According to DFT-PBEsol, Ir on BO2-ended BaZrO3 at −2% strain, with Ti in its skin has a work of separation of 3.33 J m⁻².
At the DFT (r2SCAN) level, BaAuIn(101) (#62) shows a γ_surf of 0.47 J m⁻².
At the DFT (r2SCAN) level, EuSiF (#166) (remark: the magnetic order is undecided) shows a net spin moment of 0.00 Bohr magnetons per atom.
According to DFT (r2SCAN), CsCl-type sodium fluoride has a modulus of rigidity of 24 GPa and an E-modulus of 63 GPa. Experiment gives NaF (Fm-3m) a shear modulus of 31 GPa (polycrystal, 298 K) and a Young's modulus of 76 GPa.